Simulation summary

Formula; Case; Theory; Remark; QTAIM charge on the reacting O atom at the transition state [e]; QTAIM charge on the reacting Si atom at the transition state [e]
α-cristobalite SiO2(101) with 4.9 single silanols per nm²; reaction O-H* + SiHCl3 → O-SiCl3* + H2 (first ligand exchange), 1.63 nm² cell; r2SCAN+rVV10; charges from the smooth valence density; -1.54; 2.93